With DFT (PBEsol), we obtain for tantalum replacing niobium at the 71-degree mixed (1/2)⟨111⟩ dislocation in niobium metal (space group Im-3m, cubic) (dislocation with b = 1/2⟨111⟩ lying along ⟨111⟩ in the (110) slip plane, defect–image distance 8.5 Å along the line) (remark: the same calculation in r2SCAN missed its lab check in other metals; only the best place tried, as it's hardly bound or is repelled) a dislocation binding energy E_b (E_b > 0 means attraction) of -0.01 eV. With HSE06 hybrid DFT, we obtain for the Si vacancy (V_Si) near the SiO2/4H-SiC(11-20) interface (3-C, 1-O bonded site in 4H-SiC, 0.7 Å from interface 2) (remark: one site in one model; a metastable level; the defect moves or rebonds away from this site; includes a wider rearrangement of the stack; its rebonding leaves an atom further out short of a bond; a broken-symmetry spin state; this method missed its lab check; includes rebonding) a vertical +1-to-0 level measured from the valence band maximum of 4H-SiC of 3.50 eV, an E_relax after vertical transition (+1 → 0) of 0.57 eV and a mass-weighted displacement ΔQ between charge states +1 and 0 of 21.6 amu^½ Å.